At the DFT (PBE) level, Y2ScInN4 in C2/m (+1% biaxial strain in the (100) plane) shows a lattice parameter along the a axis of 10.99 Å, a lattice parameter b of 3.416 Å, a cell length c of 5.930 Å, a ρ_calc of 5.959 g/cm3, an average nearest-neighbor distance ⟨dNN⟩ of 2.357 Å and a distance from nitrogen to the closest atom in its first coordination shell of 2.334 Å.